{"formula": "tetragonal GeO₂", "sg": "I4/m", "xc": "r²SCAN", "effective mass of conduction electrons within the a–b plane [m0]": 0.40, "electron mass parallel to the c-axis [m0]": 0.28}
{"formula": "orthorhombic Ca₂MgPt₂", "sg": "Immm", "xc": "r²SCAN", "computed band gap including spin-orbit coupling [eV]": 0.00}